First-principles data

Within PET-MAD-S 1.6 (machine-learned potential), TiTaAl6 (Cmmm) is found to have a volume of 15.6 Å³ per atom.

HfSnS4 (C2/m) (on the lattice of TiSnS4) was studied in LDA, where its density of states within about 0.4 eV of the Fermi level equals 0.152 states/eV per atom.

ZrTiNbN₃ (No. 44) (-2.25% uniaxial strain along [100]) was studied in PET-OMAD-S (machine-learned potential), where its volume equals 10.5 Å³ per atom.

Within vdW-DF-cx, Sn₄S₅Se₃ (No. 6) (on the lattice of Mo4S5Se3) is found to have a density of states within about 0.4 eV of the Fermi level of 0.361 states/eV per atom.